First-principles data

HfZr3O8 (space group P-4m2), +1.5% biaxial strain in the (100) plane by DFT-PBE => computed energy gap 4.1 eV
CsSb2Se6 (space group Fd-3m), at 1.5 GPa by DFT-PBE => computed energy gap 0.0 eV
rocksalt magnesium oxide, -2.4% [111] uniaxial strain by PBE0@PBE => computed energy gap 7.6 eV; vs experiment: unstrained MgO (Fm-3m): band gap 7.8 eV (direct)
FePI (space group Pmn21, no. 31), [010] axis strained by +2%, remaining dimensions unchanged by PBEsol+U => computed energy gap 0.7 eV
monoclinic indium monoselenide (space group C2/m, no. 12), (010) plane strained biaxially by +2.25% by PBE+D3(BJ) => computed energy gap 0.4 eV; vs experiment: unstrained InSe (phase not stated): band gap 1.26 eV (bulk)
Ti2CO (space group P-6m2, no. 187) by WC => computed energy gap 0.0 eV
BaWO4 (space group I41/amd) by DFT (r2SCAN) => computed energy gap 4.9 eV
Si2CGe (space group Pmm2, no. 25), +4.5% [100]/[001] shear strain by DFT (r2SCAN) => computed energy gap 0.0 eV